Simulation summary

We ran r2SCAN on r2SCAN+rVV10 geometries on 2H-phase MoTe2 (P63/mmc) with 1.56% P-for-Te substitution (dopant concentration 4.1×10²⁰ cm⁻³) (neutral dopants periodically arranged in the layered bulk, cell fixed to the undoped r2SCAN+rVV10 one, spin-orbit interaction omitted) (remark: not checked against measurements; its carriers are neither clearly free nor bound) and found that its change in CBM energy due to doping, with the host atom cores as reference is 0.026 eV, its Bloch character retained by the conduction band edge is 97 %, its P contribution to the conduction band minimum is 0.3 % and its CBM exchange splitting ΔEex (minority − majority) is 0.014 eV.

When random vacancies on the V sublattice of V3Si in Pm-3n (6.2 per 100 lattice sites, i.e. 8% of the V sublattice, ferromagnetic initialization) is calculated with DFT-PBEsol, the typical spacing from one silicon atom to the closest other silicon atom is 3.92 Å, the typical distance d(Si–V) to the closest V atom is 2.53 Å and the typical spacing from one vanadium atom to the closest other vanadium atom is 2.31 Å.